Calculated properties

Calculations on a surface Ta atom (bonded to 5 N, and to Br of the adsorbate; 0.5 Å below the adsorbate-free surface's top heavy atom; one of 2 alike) beside reacted Br2 (split into 2 × Br (on Ta)) on bare cubic TaN(100), distorted (coverage 0.65 per nm²) with RPBE ΔSCF on r2SCAN+rVV10 geometries (remark: its lab check passed, but had no case like this; the thin slab distorts; the surface is metastable, as it has a lower form; the slab is probably too thin, so it may be 0.4 eV off; other products may be lower) yield a XPS chemical shift of Ta 4f7/2 from the substrate component of -0.08 eV.